Calculated properties

Calculations on a neutral N vacancy in RbZr2N3 (space group P-3m1) with DFT (r2SCAN) yield a change in total supercell magnetisation on introducing a vacancy of 0.00 μB.
With DFT (r2SCAN), we obtain for a neutral Gd vacancy (V_Gd) in Sr₆Gd₁₂Al₁₂O₄₁ (space group Cm) a change in total supercell magnetisation on introducing a vacancy of 6 μB.
Calculations on a neutral N vacancy (V_N) in Sr₂TaN₃ (space group C2/c) with r2SCAN+rVV10 yield a change in total supercell magnetisation on introducing a vacancy of 1 μB.
With DFT (r2SCAN), we obtain for a neutral Pd vacancy in TiNi3-type ThPd3 (space group P63/mmc) a change in total supercell magnetisation on introducing a vacancy of 0.00 μB.